Calculated properties

[r²SCAN] rhombohedral MgLu₂GeO₆ [R3̄]: formation energy = -3.04 eV per atom
[PBEsol] rhombohedral RbSbTe₂ [R3̄m]: formation energy = -0.50 eV per atom
[r²SCAN+D3(BJ)] trigonal ZrVInC [P3̄m1]: formation energy = -0.60 eV per atom
[r²SCAN] orthorhombic OsPSb [Pmn2₁]: formation energy = -0.29 eV per atom